First-principles data

## Mg2Zn2SSe3 (P-421m)
HSE06 results
lattice constant a: 5.736 Å
lattice constant c: 11.53 Å
density: 3.926 g/cm³
mean distance to the nearest neighbour: 2.443 Å